First-principles data

We ran ωB97X-D3(BJ) on the reactant complex of the gas-phase ligand exchange Ti(CH3)2Cp2 + AlH3 → TiH(CH3)2Cp + AlH2Cp (singlet) and found that its Al-C distance (bond that the reaction forms) is 3.13 Å and its Al-C Mayer bond order (bond that the reaction forms) is 0.00.
When the gas-phase protonolysis TS for Al(CH3)3 + CH3CH2OH → Al(CH3CH2O)(CH3)2 + CH4 (along the singlet reaction coordinate) is calculated with ωB97X-D3(BJ), the Al-C distance (breaking bond) is 2.14 Å, the Al-C Mayer bond order (breaking bond) is 0.66, the H-O distance (breaking bond) is 1.19 Å, the H-O Mayer bond order (breaking bond) is 0.47, the Al-O distance (forming bond) is 1.88 Å and the Al-O Mayer bond order (forming bond) is 0.60.
When the association complex formed by SiH2(CH3)2 and AlH3 in the gas phase before they exchange ligands to yield SiH3CH3 and AlH2(CH3) (singlet state) is calculated with ωB97X-D3(BJ), the Al-C distance (bond that the reaction forms) is 3.48 Å and the Al-C Mayer bond order (bond that the reaction forms) is 0.00.
When the product complex of the gas-phase ligand exchange Al(CH3)2Cl + BBr3 → Al(CH3)BrCl + BBr2CH3 (singlet) is calculated with ωB97X-D3(BJ), the Al-C distance (bond that the reaction breaks) is 3.83 Å, the Al-C Mayer bond order (bond that the reaction breaks) is 0.00, the B-Br distance (bond that the reaction breaks) is 2.15 Å, the B-Br Mayer bond order (bond that the reaction breaks) is 0.74, the Al-Br distance (bond that the reaction forms) is 2.42 Å and the Al-Br Mayer bond order (bond that the reaction forms) is 0.70.
We ran ωB97X-D3(BJ) on the transition state of the gas-phase ligand exchange MoHCp(CO)3 + AlCl3 → MoHCl(CO)3 + AlCpCl2 (step 1 of the 2-step singlet mechanism) and found that its Al-C distance (bond that the reaction forms) is 2.09 Å and its Al-C Mayer bond order (bond that the reaction forms) is 0.63.
When an intermediate of the gas-phase ligand exchange Rh(EtCp)(chd) + AlH3 → RhH(chd) + AlH2(EtCp) (singlet, with both the old and the new bonds; chd: 1,3-cyclohexadiene) is calculated with ωB97X-D3(BJ), the Al-C distance (bond that the reaction forms) is 2.03 Å and the Al-C Mayer bond order (bond that the reaction forms) is 1.04.
We ran ωB97X-D3(BJ) on the transition state of the gas-phase ligand exchange MoH2(EtCp)2 + AlH3 → MoH3(EtCp) + AlH2(EtCp) (step 1 of the 2-step singlet mechanism) and found that its Al-C distance (bond that the reaction forms) is 2.30 Å and its Al-C Mayer bond order (bond that the reaction forms) is 0.48.
When gas-phase ligand exchange between Al(CH3)2Cl and TiCl4 to form Al(CH3)Cl2 and Ti(CH3)Cl3 is calculated with ωB97X-D3(BJ), the Al-C distance (reacting bond in the first reactant) is 1.94 Å, the Al-C Mayer bond order (reacting bond in the first reactant) is 1.10, the Hirshfeld charge on the Al in the first reactant is 0.58 e, the Ti-Cl distance (reacting bond in the second reactant) is 2.16 Å, the Ti-Cl Mayer bond order (reacting bond in the second reactant) is 1.20 and the Hirshfeld charge on the Ti in the second reactant is 0.42 e.
We ran ωB97X-D3(BJ) on the transition state of the gas-phase ligand exchange AlH(CH3)Cl + SiH4 → AlH2Cl + SiH3CH3 (singlet path) and found that its Al-C distance (breaking bond) is 2.06 Å, its Al-C Mayer bond order (breaking bond) is 0.66, its Si-H distance (breaking bond) is 1.70 Å, its Si-H Mayer bond order (breaking bond) is 0.44, its Al-H distance (forming bond) is 1.65 Å and its Al-H Mayer bond order (forming bond) is 0.47.